First-principles data

Calculations on zirconium diffusion via vacancies in Rh1 Si1 [No. 62] (Rh sublattice, paired with V_Rh, lattice parameters b < a < c, rich limits at the elemental references or the onset of spontaneous vacancy formation, other compounds not considered) with optB86b-vdW on r2SCAN geometries (remark: the same calculation in r2SCAN missed its lab check; may not be converged with the cell's size; an upper bound; diffusion in real samples may be far faster) yield an activation energy of diffusion with equilibrium vacancies (Rh-rich) of 4.91 eV and an activation energy of diffusion with equilibrium vacancies (Si-rich) of 3.34 eV.
With PBEsol on HSE06 geometries, we obtain for an O vacancy with added 2 F (charge 0; 1.4 Å into the amorphous HfO2 from the interface; nearest its centre are F at 0.8 Å, F at 1.6 Å and Hf at 1.9 Å) in a stack of amorphous HfO2 film on amorphous InGa3Zn2O8 (remark: atoms' shifts narrowly missed their lab check; one small model of the interface; includes a wider rearrangement of the stack) an initial-state O 1s binding-energy shift caused by the defect (one atom 3.0 Å from the defect's centre, the 3rd highest in value of 3 sorts there) of -0.33 eV, an initial-state O 1s binding-energy shift caused by the defect (one atom 3.0 Å from the defect's centre, the 2nd highest in value of 3 sorts there) of -0.07 eV, an initial-state O 1s binding-energy shift caused by the defect (one atom 3.0 Å from the defect's centre, the highest in value of 3 sorts there) of 0.25 eV, an initial-state O 1s binding-energy shift caused by the defect (one atom 3.1 Å from the defect's centre) of -0.49 eV, an initial-state Hf 4f binding-energy shift caused by the defect (one atom 3.1 Å from the defect's centre) of -0.08 eV and an initial-state O 1s binding-energy shift caused by the defect (one atom 3.2 Å from the defect's centre) of -0.21 eV.
Calculations on a C atom (in C6H16NSi; bonded to H, N and 2 C; one of 2 alike) of reacted SiH3(NiPr2) (split into C6H16NSi (on Cu) and H (on Cu)) on clean Cu(100) (0.99 nm⁻² coverage) with r2SCAN on r2SCAN+rVV10 geometries (remark: other products may be lower) yield a Bader charge of C (ground state) of 0.39 e and a range of the initial-state C 1s shifts over the like atoms (highest less lowest) of 0.10 eV.
With DFT-r2SCAN, we obtain for S trapped at a vacancy of Si in Si2 Ta1 [No. 180] (sulfur with 5 Ta and 7 Si in its coordination shell) a vibrational energy ħω of S in the fixed host (lowest of three modes) of 31 meV, a vibrational energy ħω of S in the fixed host (middle of three modes) of 33 meV and a vibrational energy ħω of S in the fixed host (highest of three modes) of 40 meV.
With PBEsol ΔSCF on r2SCAN+rVV10 geometries, we obtain for an N atom (in C2H7Cl2HfN2; bonded to H, N and Hf) of the adsorbed product of the step O-HfCl3* + Me2NNH2 → O-HfCl2(NHNMe2)* + HCl (earlier: HfCl4 binds at O-H and loses Cl as HCl) on α-cristobalite SiO2(101) with 4.9 Q³ silanols/nm² (0.61 nm⁻² coverage) (remark: not checked against measurements; the product may have lower forms) a core-level N 1s binding-energy shift (relative to N bonded to 2 H and N in gaseous Me2NNH2) of -1.39 eV.
With BEEF-vdW + harmonic transition-state theory on rescaled rev-vdW-DF2 geometries and vibrations, we obtain for F out-diffusion at Si-terminated Mo3Si(110) (10.3 F/nm² adlayer (7/cell), weakest-bound atom, 2.15–4.3 Å deep → subsurface ≤ 2.15 Å deep, most stable site of each range, rest on the surface) (remark: not checked against measurements) a log10 of the rate constant in s⁻¹ (200 °C) of 10.2, a log10 of the rate constant in s⁻¹ (300 °C) of 10.7 and a log10 of the rate constant in s⁻¹ (400 °C) of 11.0.
Calculations on the reaction Ir(cyclo[CCHCHCHCH])* → Ir* + cyclo[CCHCHCHCH]* on Si-terminated IrSi(011) (axes b < a < c) precovered with 15.3 Si per nm² (surface cell area 1.57 nm²) with RPBE//rev-vdW-DF2 (remark: the surface itself rearranges; an adsorbed state may be short-lived; the saddle has no imaginary mode on a rigid slab; the layer is metastable) yield a reverse activation barrier from the separately adsorbed products of 1.59 eV.
With RPBE//rev-vdW-DF2, we obtain for AlH3(N(CH3)3)(a) → AlH3(a) + N(CH3)3(a) over Mo (110) at an I precoverage of 5.3 per nm² (surface cell area 1.12 nm²) (remark: it may split as it lands; the layer rearranges into a higher form than its reference, and a lower one may exist; no saddle, and the path may rise further) an energy of the proposed path's top above the adsorbed reactant of 0.97 eV.